Simulation summary

A Ga atom (bonded to 5 O; 3.08 Å from the defect) at interstitial H (charge -1; as H on metal; nearest metals Ga at 1.6 Å, Zn at 2.5 Å, Zn at 2.8 Å, Ga at 3.1 Å and Ga at 3.2 Å) in InGaZnO4 quenched into the amorphous state at 270 K ps⁻¹ was studied in HSE06 on r2SCAN geometries (remark: such values missed their lab check; a learned potential made the glass; usually not the lowest form at this charge), where its NQCC C_Q for Ga-71 equals -9.6 MHz.

Within LAK on r2SCAN geometries, a Ga atom (bonded to 4 O; 3.49 Å from the defect) at an O vacancy (charge 0; the missing O was bonded to 3 In and 1 Ga; nearest metals Ga at 1.8 Å, In at 2.0 Å, In at 2.4 Å, In at 2.5 Å and Ga at 3.5 Å) in amorphous 2:1:2 indium-gallium-zinc oxide (remark: such values missed their lab check; a learned potential made the glass) is found to have a NQCC C_Q for Ga-71 of -22.0 MHz.

Within HSE06 on r2SCAN geometries, a Ga atom (bonded to 4 O at 1.84 to 1.94 Å) in amorphous 1:3:2 indium-gallium-zinc oxide (quenched sample no. 3, free of defects) (remark: such values missed their lab check; a learned potential made the glass) is found to have a NQCC C_Q for Ga-71 of 33.9 MHz.

Within LAK on r2SCAN geometries, a Ga atom (bonded to 5 O; 2.84 Å from the defect) at interstitial H (charge -1; as H on metal; nearest metals Ga at 1.6 Å, Ga at 2.0 Å, Ga at 2.7 Å, Ga at 2.8 Å and Ga at 3.2 Å) in a-Ga2O3 (remark: such values missed their lab check; a learned potential made the glass; usually not the lowest form at this charge) is found to have a NQCC C_Q for Ga-71 of 17.5 MHz.

A Ga atom (bonded to 4 O; 2.69 Å from the defect) at interstitial H (charge -1; as a hydroxyl; nearest metals Zn at 2.4 Å, Ga at 2.5 Å, Zn at 2.6 Å, Ga at 2.7 Å and Zn at 2.7 Å) in amorphous 1:2:1 indium-gallium-zinc oxide was studied in HSE06 on r2SCAN geometries (remark: such values missed their lab check; a learned potential made the glass; it may ionize in a larger cell; metals trap two of the electrons, and in HSE06 such forms are almost never as stable as charge +1), where its NQCC C_Q for Ga-71 equals -15.4 MHz.